Computed values

When the neutral point defect $\mathrm{Pt_{V}}$ in a sheet of PtV$_2$Te$_6$ (27-atom cell, from the pure elements) is calculated with MS-B86bl (remark: doubtful: it includes the strain energy of another functional's geometry), the E$_f$ is -0.21 eV.

We ran TASK on SrGeN$_2$ (1 1 0) [I-42d] (8.0 Å film) and found that its calculated smallest valence-to-conduction band gap at the same k-point is 3.057 eV.

We ran DFT-r2SCAN on ScRhPtIn (1 0 0) [I-4m2] (8.5 Å film) and found that its surface energy σ is 1.55 J/m2.

When TaTi$_2$Si$_3$ (1 0 0) [P2/m] (5.6 Å film) is calculated with DFT-HSE06, the work function is 3.52 eV.